{"formula": "Sb6S2Te7", "sg": "C2/m", "xc": "GAM", "calculated direct band gap [eV]": 0.344}
{"formula": "ordered GaP0.8Sb0.2", "sg": "I-4", "xc": "HSE06 hybrid DFT", "calculated direct band gap [eV]": 2.257}
{"formula": "Sc3Se", "sg": "Pnma", "case": "substitutional La on the Sc site (14-fold site), 1 in 24", "xc": "r2SCAN meta-GGA", "unit cell dimension a [Å]": 6.655, "unit-cell parameter b [Å]": 8.805, "c [Å]": 6.036, "average distance from the impurity site to the 2 nearest atoms [Å]": 2.965, "relative change in mean atomic volume [%]": 1.437}
{"formula": "ordered MgHf0.5Zr0.5RhGa", "sg": "P-4m2", "xc": "r2SCAN meta-GGA", "remark": "doubtful: the k-mesh, or the interpolation on it, may be too coarse", "reflectivity at 589 nm [%]": 42.60, "589 nm refractive index": 2.939, "extinction coefficient at 589 nm": 2.228}
{"formula": "FePt2", "case": "(10-10)-oriented slab, about 13 Å thick, with Cr for the outermost Fe", "xc": "HSE06 hybrid DFT", "E_vac − EF [eV]": 4.98}
{"formula": "orthorhombic RuB2", "case": "substitutional Ga on the Ru site, 1 in 8", "xc": "PET-MAD-S 1.6 (machine-learned potential)", "ΔE_sub [eV]": 3.45}
{"formula": "Ti2AlN", "sg": "P63/mmc", "case": "(10-10) surface, 7.7 Å film", "xc": "r2SCAN meta-GGA", "E_vac − EF [eV]": 4.01}
{"formula": "LaCe2In2", "sg": "Imm2", "xc": "GGA-PBEsol", "volume per atom [Å³ per atom]": 28.6}
{"formula": "Rh2Ni3(10-11) surface", "sg": "R-3m", "case": "4.5 Å film", "xc": "PBEsol+DMFT", "maximum dynamically screened moment of a d shell in the paramagnetic state [Bohr magnetons]": 0.631, "max. d-shell μ_inst [Bohr magnetons]": 1.295, "m*/m_band": 2.155}
{"formula": "Ti2Mn2Ir2AlGe", "sg": "P-4m2", "case": "neutral Ti vacancy defect (site 2 of 2), 32-atom cell, from the pure elements", "xc": "GGA-PBEsol", "E_form [eV]": 3.16}
{"formula": "Cd2SSe", "sg": "Pmmn", "case": "(100) surface, 7.8 Å film", "xc": "HSE06 hybrid DFT", "remark": "doubtful: it includes the strain energy of another functional's geometry", "surface energy [J m-2]": 0.51}
{"formula": "CaSn2Te3(10-10) surface", "sg": "P-3m1", "case": "3.9 Å film", "xc": "MACE-MPA-0 (machine-learned potential)", "surface energy [J m-2]": 0.31}